First-principles data

When GePb5C5Sn (Cm) (+3% biaxial strain in the (001) plane, other dimensions held) is calculated with DFT (PBEsol), the calculated band-gap energy is 0.00 eV.

We ran LAK on NbZrSi₄ (#38) and found that its calculated band-gap energy is 0.00 eV.

When CuCoSi₂ (#31) (-2.25% biaxial strain parallel to (100)) is calculated with DFT (PBE), the longest Cu–neighbour distance in the first coordination sphere is 2.702 Å.

When Hf3S4Se2 (P-3m1) (P-3m1 order with 33% unlike pairs) is calculated with PET-MAD-S 1.6+D3(BJ) (machine-learned potential), the lowest optical phonon frequency at Γ (imaginary shown as negative) is 17.25 1/cm.

When ordered In₀.₇₅Al₀.₂₅N (#160) (-3% biaxial strain parallel to (101̄0)) is calculated with GFN1-xTB (tight binding), the strain-induced change in total energy is 12.47 meV/atom and the average of the two in-plane principal stresses (tension taken as positive) is -4.148 GPa.

We ran MACE-MPA-0 (machine-learned potential) on Ni₂PtCo (#47) and found that its atomic volume is 12.3 Å3/atom.

We ran DFT (PBE) on cubic perovskite CsCaCl3 (Pm-3m) (+3% biaxial strain in the (110) plane) and found that its atomic volume is 33.9 Å3/atom.

When HfSi3C2Ge2 (Cm) is calculated with PET-MAD-S 1.6 (machine-learned potential), the formation enthalpy is 0.04 eV/atom.

When inverse spinel magnesium gallate (#74) is calculated with DFT (r2SCAN), the Debye characteristic temperature from elastic data is 667.9 K.

When Cd4Se3Te (P3m1) is calculated with PET-OMat-S+D3(BJ) (machine-learned potential), the atomic volume is 30.2 Å3/atom.

We ran PW91 on a sheet of AlCl3 (+3% biaxial strain in its plane) (remark: without LO-TO splitting) and found that its top zone-centre optical mode is 460 1/cm.

When cubic perovskite PZO is calculated with RPBE (remark: doubtful: it includes the strain energy of another functional's geometry), the formation enthalpy is -2.29 eV/atom.

When ordered InP₀.₅As₀.₅ (#115) (-1.2% biaxial strain parallel to (001)) is calculated with PET-MAD-S 1.6+D3(BJ) (machine-learned potential), the atomic volume is 26.4 Å3/atom.

When Ag₃Co₃Fe₂ (#99) (uniaxial strain ∥ [001]: +1.5%, transverse dimensions constant) is calculated with DFT (PBEsol) (remark: doubtful), the spin polarization near the Fermi level is -51.19 %.

We ran PET-OMAD-S (machine-learned potential) on FeNi₄CuS₈ (#216) (uniaxial strain ∥ [111]: +2%, transverse dimensions constant) and found that its strain-induced change in total energy is 3.293 meV/atom and its σ (uniaxial, tension positive) is 3.601 GPa.

We ran DFT (PBEsol) on MoCrW₂O₁₂ (#44) and found that its longest Mo–neighbour distance in the first coordination sphere is 1.891 Å.